Computed values

Compound & Space group & Case & Functional & Remark & Result \\
\hline
Y2Ir & Pnma & (001) surface & r2SCAN & on (001), with the saddle 0.43 eV below the gas & barrier to splitting gaseous N2 in r2SCAN 0.00 eV \\
Al3Cu4(010) surface & Pm, #6 & - & r2SCAN & on the CuAl side of (010), next to Al & barrier to splitting gaseous N2 in r2SCAN 0.63 eV \\
Hf4O(041) surface & Cmce, #64 & - & r2SCAN & on (041), with the saddle 3.67 eV below the gas & barrier to splitting gaseous N2 in r2SCAN 0.00 eV \\
W2Al & P-3m1 & (11-20) surface & r2SCAN & on (11−20) & barrier to splitting gaseous N2 in r2SCAN 0.00 eV \\
Ta5W3 & P4/mmm & (110) surface & r2SCAN & on (110), with the saddle 1.99 eV below the gas & barrier to splitting gaseous N2 in r2SCAN 0.00 eV \\
MgTi4N5 & I4/m & (001) surface & r2SCAN & on (001), next to N and Ti & barrier to splitting gaseous N2 in r2SCAN 3.81 eV; barrier to splitting adsorbed N2 in r2SCAN 4.04 eV; transition-state energy for splitting N2 in r2SCAN 3.807 eV; energy of N2's fragments side by side in r2SCAN 2.55 eV \\
Mo7Nb3(31-2) surface & C2/m, #12 & - & r2SCAN & on (31−2), with the saddle 1.42 eV below the gas & barrier to splitting gaseous N2 in r2SCAN 0.00 eV \\
ZnHf(110) surface & Pm-3m, #221 & - & r2SCAN & on (110), with the saddle 0.96 eV below the gas & barrier to splitting gaseous N2 in r2SCAN 0.00 eV \\
Al16Fe3Y4(001) surface & P4/mmm, #123 & - & r2SCAN & on the YAl side of (001), next to Al and Y & barrier to splitting gaseous N2 in r2SCAN 0.12 eV \\
GaPdNb6(111) surface & Pm-3, #200 & - & r2SCAN & on (111), with the saddle 1.97 eV below the gas & barrier to splitting gaseous N2 in r2SCAN 0.00 eV \\
ZrSiTe & P4/nmm & (001) surface & r2SCAN & on (001), next to Te and Zr & barrier to splitting gaseous N2 in r2SCAN 4.38 eV; energy of N2's fragments side by side in r2SCAN 2.98 eV \\
ZnLa3O(110) surface & Imma, #74 & - & r2SCAN & on (110), with the saddle 2.22 eV below the gas & barrier to splitting gaseous N2 in r2SCAN 0.00 eV \\
RuNb5(010) surface & Cmmm, #65 & - & r2SCAN & on the Nb side of (010), with the saddle 1.62 eV below the gas & barrier to splitting gaseous N2 in r2SCAN 0.00 eV \\
Al5GaFe6(132) surface & Cmmm, #65 & - & r2SCAN & on (132), next to Al and Fe & barrier to splitting gaseous N2 in r2SCAN 1.49 eV; barrier to splitting adsorbed N2 in r2SCAN 1.77 eV; transition-state energy for splitting N2 in r2SCAN 1.491 eV; energy of N2's fragments side by side in r2SCAN -0.01 eV \\
Cu5Al6 & Immm & (123) surface & r2SCAN & on (123), nearest to Al & barrier to splitting gaseous N2 in r2SCAN 1.18 eV; transition-state energy for splitting N2 in r2SCAN 1.180 eV; energy of N2's fragments side by side in r2SCAN -0.65 eV \\
MAX-phase InZr2N(0001) surface & - & - & r2SCAN & on the Zr side of (0001), with the saddle 2.11 eV below the gas & barrier to splitting gaseous N2 in r2SCAN 0.00 eV \\
GaSc3C(100) surface & Pm-3m, #221 & - & r2SCAN & on the Sc2C side of (100), with the saddle 1.76 eV below the gas & barrier to splitting gaseous N2 in r2SCAN 0.00 eV \\
Ca7Pb3O2 & Cmmm & (010) surface & r2SCAN & on (010), next to Ca and Pb & barrier to splitting gaseous N2 in r2SCAN 1.23 eV; energy of N2's fragments side by side in r2SCAN -0.29 eV \\
Y2Ge(10-10) surface & P-62m, #189 & - & r2SCAN & on (10−10), with the saddle 2.57 eV below the gas & barrier to splitting gaseous N2 in r2SCAN 0.00 eV \\
Tb2Co2Al & Immm & (001) surface & r2SCAN & on (001) & barrier to splitting gaseous N2 in r2SCAN 0.00 eV \\